HISS run on orthorhombic Sr3Zn11 (Immm, no. 71), substitutional tantalum on the strontium site (17-fold site), 11.1% Ta doping finished: density of states within about 0.4 eV of the Fermi level = 0.323 states/eV per atom
r2SCAN run on orthorhombic La2Pd3TiSn4 (C222, no. 21), substitutional lead on the tin site (site 2 of 3), site fraction 1/12 finished: density of states within about 0.4 eV of the Fermi level = 0.509 states/eV per atom
rev-vdW-DF2 run on cubic HfTaFe4 (F-43m, no. 216), substitutional niobium on the tantalum site, 25% Nb doping finished: density of states within about 0.4 eV of the Fermi level = 1.146 states/eV per atom, spin polarisation near the Fermi level = -17.89 %, net spin moment of the cell = 22.57 μB, largest spin moment on one atom = 1.591 μB
PBEsol run on Ti3VAl2C2 (P-3m1), Ta substituting for Ti (site 3 of 3), 16.7% Ta finished: density of states within about 0.4 eV of the Fermi level = 0.431 states/eV per atom
HSE12s run on TiTaC2 (P4mm), Nb substituting for Ta (site 1 of 3), 1 in 12 finished: density of states within about 0.4 eV of the Fermi level = 0.216 states/eV per atom
PBEsol run on W7MoN8 (P2) finished: density of states within about 0.4 eV of the Fermi level = 0.504 states/eV per atom
OFR2 run on cubic CePt2 (Fd-3m, no. 227) finished: density of states within about 0.4 eV of the Fermi level = 1.284 states/eV per atom, spin polarisation near the Fermi level = 53.73 %, largest spin moment on one atom = 0.831 μB
HSE06 run on LaMgPd2Hg (F222) finished: density of states within about 0.4 eV of the Fermi level = 0.454 states/eV per atom
EV93 run on Ta2W3S10 (P1), O substituting for S (site 10 of 10), 1 in 20 finished: density of states within about 0.4 eV of the Fermi level = 0.294 states/eV per atom
HSE06 run on Zr3Ni4Si2 (P31m), neutral Ni-on-Zr antisite, 27-atom cell finished: density of states within about 0.4 eV of the Fermi level = 0.519 states/eV per atom
WC run on cubic HfTiZn2 (Fm-3m, no. 225), neutral zinc vacancy, 32-atom supercell finished: density of states within about 0.4 eV of the Fermi level = 0.764 states/eV per atom
HSE06 run on cubic Ir2AuTe4 (Fd-3m, no. 227) finished: density of states within about 0.4 eV of the Fermi level = 0.313 states/eV per atom